Computed values

Within DFT-PBEsol, Sc2HfNbGe2 [P-4m2] (remark: without LO-TO splitting) is found to have a highest-frequency Γ mode without LO–TO splitting of 249 cm^-1.